Computed values

| Crystal | System | Functional | Remark | Result |
|---|---|---|---|---|
| wurtzite GaN co-doped with Sr (8.33% of cation sites) and Ti (8.33% of cation sites) | stress-free, one quasi-random Ga40Sr4Ti4N48 cell | DFT-HSE06 | not checked against measurements | unit-cell dimension a 3.260 Å; cell parameter c 5.241 Å |
| gas-phase dissociative electron attachment e⁻ + Zr(MeCp)2(OMe) → Zr(MeCp)2 + OCH3⁻ | - | PBE0-D3(BJ)//ωB97X-D3(BJ) | not checked against measurements | thermochemical threshold at 0 K 3.21 eV |
| InF3(01-12) | reaction In* + F* + Hacac(g) → In(acac)* + HF(g) at a top In atom (originally bonded to 6 F), 1.17 nm² cell | ωB97M-V//r2SCAN+rVV10 | not checked against measurements | reaction energy ΔE for taking up the ligand -0.48 eV |
| NH2⁻ formation from Ni(NH2)2 by gas-phase DEA with loss of neutral Ni(NH2) | - | PBE0-D3(BJ)//ωB97X-D3(BJ) | not checked against measurements | thermochemical threshold at 0 K 2.79 eV |
| atomic hydrogen adsorbed on rhodium (111) with CH2CHCH2 preadsorbed at 2.0 per nm² | 1.01 nm² cell | rev-vdW-DF2 | - | adsorbate net charge from Bader charge analysis -0.18 e; ΔWF on adsorption 0.01 eV; highest-frequency harmonic mode of the adsorbate 1091 1/cm |
| ZnEt2 adsorbed on TiN(111), with a full layer of NH in the places of the next N | coverage 0.68 per nm², intact | r2SCAN+rVV10 | not checked against measurements; an idealized termination | E_slab+ads − E_slab − E_ads,free -0.60 eV |
| reaction Ru(chd)(CO)3* + O* → Ru(CO)3* + cyclo[CH(O)CH2CH2CHCHCH]* on Ru(10-15) | chd: 1,3-cyclohexadiene | harmonic transition-state theory on optB88-vdW//rev-vdW-DF2 | the same calculation in rev-vdW-DF2 missed its lab check on barriers; the barrier may be far too high, as the path may not begin at the reactant's lowest pose; only an estimate, as no saddle converged | log₁₀(k1/s⁻¹), forward step, per site with θ = 1 for each adsorbed reactant, T = 200 °C -8.7; log₁₀(k1/s⁻¹), forward step, per site with θ = 1 for each adsorbed reactant, T = 300 °C -4.4; log₁₀(k1/s⁻¹), forward step, per site with θ = 1 for each adsorbed reactant, T = 400 °C -1.3; log10(k_rev/s⁻¹) at 300 °C, per site at unit coverages -10.1 |
| gas-phase reaction IrCp(CO)(CNMe) → IrCp(CNMe) + CO | CNMe: methyl isocyanide | ωB97M(2)//PBE0-D3(BJ) | not checked against measurements; a ground state's spin is unsure | DH_298 (bond dissociation enthalpy) 301.1 kJ mol⁻¹ |